Simulation summary

According to r²SCAN, Zr3GeO (Cmcm, #63) has a nearest neighbours (Zr–O) of 2.23 Å and a nearest neighbours (Zr–Ge) of 2.74 Å.